Computed values

HISS run on near-interfacial V_O in an amorphous HfO₂/Al₂O₃ bilayer, both layers amorphous, in the amorphous Al₂O₃, 0.1 Å away from interface 1 (remark: one site in one model; the glass itself may hold the carrier; the defect moves or rebonds away from this site; a lower structure may be missing; the same calculation in HSE06 missed its lab check) finished: E_t − E_v (+2/-1), a-HfO₂ = 5.55 eV
DFT-HSE06 run on S-decorated O vacancy near the interface of amorphous HfO₂ on amorphous SiO₂, in the amorphous HfO₂, 0.3 Å away from interface 1 (remark: one site in one model; the glass itself may hold the carrier; this method missed its lab check) finished: E_t − E_v (0/-1), a-HfO₂ = 5.14 eV, E_t − E_v (-1/-2), a-HfO₂ = 5.43 eV